- Na6BiTeF [I4mm]: DFT (r2SCAN) E$_{form}$ -1.21 eV per atom